Calculated properties

According to r²SCAN+rVV10, an isolated slab with 5 metal-atom layers built from bulk P21/c ZrO2 in the (111) orientation (surface loading of 4 H2O for every 49 Å² of each face) (remark: this method missed its lab check) has a surface energy per unit area (mean of both faces, relative to the crystal and free H2O at 0 K) of -0.16 J/m^2 and a mean H2O uptake energy per molecule, relative to the adsorbate-free film (negative if downhill) of -1.332 eV.
According to r²SCAN on r²SCAN+rVV10 geometries, an isolated slab with 6 metal-atom layers built from bulk non-polar Pbcn HfO2 in the (001) orientation (orientation given in the axes of a 4.9 × 5.7 × 5.2 Å cell, both faces clean) (remark: not checked against measurements) has a surface energy per unit area (mean of both faces) of 1.80 J/m^2, an E − E(bulk monoclinic P21/c) of 615.2 meV per cation, an energy of the parent bulk crystal relative to the bulk monoclinic (P21/c) phase of 92.7 meV per cation and an absolute electrostatic potential energy difference between the vacuum regions on either side of the slab of 0.00 eV.
At the PBEsol on r²SCAN+rVV10 geometries level, an isolated slab with 4 metal-atom layers built from bulk P21/c Hf0.5Zr0.5O2 in the (001) orientation (Hf/Zr alternating plane by plane, after adsorption of 2 H2O per side per 27 Å² cell) (remark: the same calculation in r2SCAN+rVV10 missed its lab check) shows a surface energy per unit area (mean of both faces, relative to the crystal and free H2O at 0 K) of -0.14 J/m^2 and a mean H2O uptake energy per molecule, relative to the adsorbate-free film (negative if downhill) of -1.441 eV.